DFT results

## ZnGa2SiAs4 in I-42m, #121
r2SCAN+rVV10 results
equilibrium crystal shape (ECS) elongation: 1.04
flatness of the minimum-surface-energy crystal shape: 1
percentage area of the main crystallographic form in the equilibrium habit: 51 %
average surface energy γ_avg of the Wulff particle: 0.924 J/m2
formation energy of a 5-nanometer particle: -0.193 eV per atom
sphericity of the equilibrium crystal shape: 0.94

## Ti4BN2 in Cmcm
DFT-r2SCAN results
equilibrium crystal shape (ECS) elongation: 1.09
flatness of the minimum-surface-energy crystal shape: 1.047
percentage area of the main crystallographic form in the equilibrium habit: 51 %
average surface energy γ_avg of the Wulff particle: 2.31 J/m2
formation energy of a 5-nanometer particle: -1.223 eV per atom
sphericity of the equilibrium crystal shape: 0.89

## MgCo2(PO4)2 in P21/c, #14
DFT-r2SCAN results
equilibrium crystal shape (ECS) elongation: 1.31
average surface energy γ_avg of the Wulff particle: 0.734 J/m2
formation energy of a 5-nanometer particle: -2.149 eV per atom

## KCrO2 in P63/mmc, #194
r2SCAN+U results
equilibrium crystal shape (ECS) elongation: 1
flatness of the minimum-surface-energy crystal shape: 1.19
percentage area of the main crystallographic form in the equilibrium habit: 56 %
average surface energy γ_avg of the Wulff particle: 0.94 J/m2
formation energy of a 5-nanometer particle: -2.046 eV per atom
sphericity of the equilibrium crystal shape: 0.925

## Zr5TiN6 in C2/m, #12
DFT-r2SCAN results
equilibrium crystal shape (ECS) elongation: 1
flatness of the minimum-surface-energy crystal shape: 1.001
average surface energy γ_avg of the Wulff particle: 1.54 J/m2
formation energy of a 5-nanometer particle: -1.740 eV per atom
sphericity of the equilibrium crystal shape: 0.81

## ε-NbN in P63/mmc, #194
DFT-r2SCAN results
equilibrium crystal shape (ECS) elongation: 1.49
flatness of the minimum-surface-energy crystal shape: 1
percentage area of the main crystallographic form in the equilibrium habit: 35 %
average surface energy γ_avg of the Wulff particle: 1.62 J/m2
formation energy of a 5-nanometer particle: -0.950 eV per atom
sphericity of the equilibrium crystal shape: 0.93

## Gd3AlO in Pm-3m
DFT-r2SCAN results
equilibrium crystal shape (ECS) elongation: 1
flatness of the minimum-surface-energy crystal shape: 1
percentage area of the main crystallographic form in the equilibrium habit: 40 %
average surface energy γ_avg of the Wulff particle: 1.119 J/m2
formation energy of a 5-nanometer particle: -1.235 eV per atom
sphericity of the equilibrium crystal shape: 0.95

## CrRuP in Pnma, #62
DFT-r2SCAN results
equilibrium crystal shape (ECS) elongation: 1.09
flatness of the minimum-surface-energy crystal shape: 1.01
percentage area of the main crystallographic form in the equilibrium habit: 39 %
average surface energy γ_avg of the Wulff particle: 1.966 J/m2
formation energy of a 5-nanometer particle: -0.420 eV per atom
sphericity of the equilibrium crystal shape: 0.95

## SmCu2Si2 in I4/mmm, #139
DFT-r2SCAN results
equilibrium crystal shape (ECS) elongation: 1
flatness of the minimum-surface-energy crystal shape: 1.194
percentage area of the main crystallographic form in the equilibrium habit: 51 %
average surface energy γ_avg of the Wulff particle: 1.49 J/m2
formation energy of a 5-nanometer particle: -0.454 eV per atom
sphericity of the equilibrium crystal shape: 0.94

## CuGeAsTe in R3m, #160
r2SCAN+rVV10 results
remark: with most of the surface rearranged
equilibrium crystal shape (ECS) elongation: 1.27
flatness of the minimum-surface-energy crystal shape: 1
percentage area of the main crystallographic form in the equilibrium habit: 60 %
average surface energy γ_avg of the Wulff particle: 0.50 J/m2
formation energy of a 5-nanometer particle: 0.060 eV per atom
sphericity of the equilibrium crystal shape: 0.91

## CaCu2Ga2 in P4/nmm, #129
DFT-r2SCAN results
equilibrium crystal shape (ECS) elongation: 1
flatness of the minimum-surface-energy crystal shape: 1.03
percentage area of the main crystallographic form in the equilibrium habit: 44 %
average surface energy γ_avg of the Wulff particle: 1.05 J/m2
formation energy of a 5-nanometer particle: -0.194 eV per atom
sphericity of the equilibrium crystal shape: 0.95

## Sn3O4 in P21/c
DFT-r2SCAN results
equilibrium crystal shape (ECS) elongation: 1.33
flatness of the minimum-surface-energy crystal shape: 6.62
percentage area of the main crystallographic form in the equilibrium habit: 79 %
formation energy of a 5-nanometer particle: -1.539 eV per atom